Computed values

fluorinated (1̄11) facet of m-HfO₂ carrying 18.3 F per square nanometre, reaction HfCl2* + F* + SiCl4(g) → HfCl3* + SiFCl3(g) at a top Hf atom (originally bonded to already come out onto the surface, 6.3 Å from its site, and has 6 F), for a reconstructed variant of the surface, lateral cell area 1.31 nm²
functional: rev-vdW-DF2//r2SCAN+rVV10
remark: not checked against measurements; the surface has many rebuilt forms, and lower ones may exist; the surface is metastable, as it has a lower form
reaction energy ΔE for taking up the ligand: -0.21 eV